Q: What does r2SCAN give for the (02-3) surface of Gd8BiAl7O24 (P-1)?
A: The valence band maximum below the vacuum level is 5.77 eV.

Task: estimate the r2SCAN result for the tetragonal HgZn3Te4 (102) surface (I-42m).
Answer: valence band maximum below the vacuum level 5.34 eV

Q: What does r2SCAN give for the orthorhombic CaCl2 (121) surface (Pbca)?
A: The valence band maximum below the vacuum level is 7.50 eV.

Task: estimate the r²SCAN+rVV10 result for the (010) surface of TlAlSiO4 (P21/c).
Answer: valence band maximum below the vacuum level 6.71 eV

Q: What does r2SCAN give for the (103) surface of Zn6GeSi2Se12 (I-42m)?
A: The valence band maximum below the vacuum level is 6.04 eV.

Task: estimate the r²SCAN+rVV10 result for the orthorhombic Ca3As4 (010) surface (Fdd2).
Answer: valence band maximum below the vacuum level 3.78 eV

Q: What does r2SCAN give for the tetragonal HgBeSi2N4 (100) surface (I-4)?
A: The valence band maximum below the vacuum level is 5.48 eV.

Task: estimate the r2SCAN result for the orthorhombic SmInS3 (010) surface (Pmc21) (remark: 4f levels left out).
Answer: valence band maximum below the vacuum level 6.73 eV